Computed values

Within OFR2, Ag<sub>2</sub>O<sub>3</sub> (Fdd2, orthorhombic) (+2.25% [010]/[001] shear strain) is found to have a calculated E<sub>gap</sub> of 0.56 eV.
BClBrI (P21/m) (+0.5% biaxial strain in the (010) plane) was studied in evGW0@r²SCAN, where its calculated E<sub>gap</sub> equals 6.70 eV.
Mg<sub>3</sub>ZnPb<sub>2</sub>S<sub>4</sub>Se<sub>2</sub> (P1, triclinic) ((001) biaxial strain, ε = -1.5%) was studied in PBEsol, where its calculated E<sub>gap</sub> equals 1.71 eV.
BaTiSb<sub>2</sub> (Cmcm, orthorhombic) was studied in HSE06, where its calculated E<sub>gap</sub> equals 0.00 eV.